DFT results

Compound & Case & Functional & Remark & Vacuum-level difference ΔE$_{vac}$ between the two sides (absolute value) [eV] \\
\hline
polar o-phase (Pca21) ZrO$_{2}$ (100) film with 6 layers of metal ions and vacuum on both sides & polar axis [001], NH$_{3}$-covered surfaces (2 NH$_{3}$/26 Å² each) & r2SCAN on r2SCAN+rVV10 geometries & not checked against measurements; sensitive to the arrangement of H & 0.00 \\